N on O's site near the interface of SiO2 on Si3N4, 0.3 Å into the amorphous Si3N4 from interface 2, at a site bonded to 2 Si
functional: r2SCAN
remark: one site in one model; one charge is only metastable; the glass itself may hold the carrier; the same calculation in HSE06 missed its lab check
(+1/0) charge transition level above the a-Si3N4 VBM: -0.36 eV